| Compound | Space group | Case | Theory | Remark | Result |
|---|---|---|---|---|---|
| Nb2AlC MAX phase | P63/mmc | Pd substituting for Nb, 1 in 16 | HSE12+SOC | - | D(E) averaged from about 0.4 eV below to about 0.4 eV above EF 0.284 states/eV per atom |
| W4TaN5 | Cm, no. 8 | neutral Ta-on-W antisite defect (site 1 of 2), 30-atom supercell, referenced to the pure elements | hybrid DFT (HSE06) | doubtful: it includes the strain energy of another functional's geometry | defect formation enthalpy ΔHf -2.62 eV |
| Mo4W2C5Si | P3m1, no. 156 | Ga atom occupying a Si lattice site, 1-in-4 replacement | PET-OMat-S (machine-learned potential) | - | energy of substitution 0.31 eV |
| beta-ZrBaF6 (110) surface | - | 12.6 Å thick | hybrid DFT (HSE06) | - | ⟨dNN⟩ 2.133 Å; geometric slab thickness excluding atomic radii 11.90 Å; shortest interatomic distance 2.008 Å |
| CuAsF5 | C2/c, no. 15 | Cl atom occupying a F lattice site (next to 1 As), 1-in-20 replacement | rVV10 | not the ground state | net spin magnetisation per cell 4 μ_B; max. atomic spin moment ms 0.728 μ_B |
| Cd3Pb3S5Se | P1, no. 1 | neutral S-on-Pb antisite defect (site 2 of 3), 24-atom supercell, referenced to the pure elements | rev-vdW-DF2 | doubtful: it includes the strain energy of another functional's geometry | defect formation enthalpy ΔHf 1.84 eV |
| ordered Mg0.5Hg0.5I | R-3m, no. 166 | - | DFT (r2SCAN) | - | enthalpy of formation -0.96 eV atom⁻¹ |
| Sn5Te7 | P-3m1, no. 164 | - | hybrid DFT (HSE06) | - | D(E) averaged from about 0.4 eV below to about 0.4 eV above EF 0.434 states/eV per atom |
| ordered LiAl0.5Ga0.5Se0.5Te1.5 | P1, no. 1 | - | DFT (r2SCAN) | - | me* 0.56 m0 |
| PtCaGeSi2 (100) surface | I4mm, no. 107 | 12.8 Å thick | MACE-MPA-0 (machine-learned potential) | - | surface energy γ 0.82 J m⁻² |
| PtV4MnC2 | Immm, no. 71 | - | AM05 | - | D(E) averaged from about 0.4 eV below to about 0.4 eV above EF 0.649 states/eV per atom |
| MnCr5Ta6 (001) surface | Immm, no. 71 | 6.5 Å thick | DFT (r2SCAN) | - | ⟨dNN⟩ 2.634 Å; geometric slab thickness excluding atomic radii 4.426 Å; shortest interatomic distance 2.603 Å |
| Sc4AsSb2Bi | P2/m, no. 10 | - | MVS | - | D(E) averaged from about 0.4 eV below to about 0.4 eV above EF 0.144 states/eV per atom |
| Ag5CuSn6 | R-3, no. 148 | - | HSEsol | - | calculated energy gap 0.00 eV |
| L10 NiCo | - | - | DFT-LDA | doubtful: it includes the strain energy of another functional's geometry | enthalpy of mixing ΔH_mix with respect to pure Fm-3m nickel and Fm-3m cobalt -4.370 meV atom⁻¹ |
| HfCrCN | Cm, no. 8 | Fe atom occupying a Cr lattice site, 1-in-8 replacement | N12 | doubtful: it includes the strain energy of another functional's geometry | energy of substitution 0.76 eV |
| Ti2La2O7 (110) surface | C2/m, no. 12 | 17.3 Å thick | r²SCAN+rVV10 | - | IP 6.35 eV |
| TaIr2 | I41/amd | (101) surface, 7.7 Å film | HSE03 | doubtful: it includes the strain energy of another functional's geometry | surface energy γ 3.47 J m⁻² |
| ScLi3B2O6 | P21/c, no. 14 | Si atom occupying a B lattice site, 1-in-8 replacement | hybrid DFT (HSE06) | - | a-axis length 4.769 Å; b-axis lattice constant 5.998 Å; unit-cell parameter c 9.487 Å; mean dopant–neighbour distance over the 3 closest atoms 1.603 Å; relative change in volume per atom 2.140 % |
| Hf2N2Se | Immm, no. 71 | - | DFT (PBEsol) | - | hole effective mass mh* harmonically averaged over directions 0.277 m0; isotropic shear modulus μ (Hill approximation) 62.60 GPa; Young's modulus (Voigt–Reuss–Hill average) 162.4 GPa; ν (Hill average) 0.297; longitudinal wave speed cL in a polycrystal 4.922 km s⁻¹ |
| PbIn2CaBr6 | R3, no. 146 | neutral Ca-on-In antisite defect (site 1 of 2), 30-atom supercell, referenced to the pure elements | DFT-LDA | doubtful: it includes the strain energy of another functional's geometry | defect formation enthalpy ΔHf -2.31 eV |
| RhCu3 | I4/mmm | - | hybrid DFT (HSE06) | - | D(E) averaged from about 0.4 eV below to about 0.4 eV above EF 0.406 states/eV per atom |
| GaHf2N | P63/mmc, no. 194 | neutral Ga self-interstitial, 32-atom simulation cell | DFT (r2SCAN) | - | largest host-atom relaxation distance 0.895 Å |
| BiSr2F2 (101) surface | I4/mmm, no. 139 | 15.5 Å thick | DFT (r2SCAN) | - | calculated energy gap 0.00 eV |